Q: What does GGA-PBE give for Sc2NiB6 [Pmma]?
A: The magnetic moment is 0.00 μB/atom.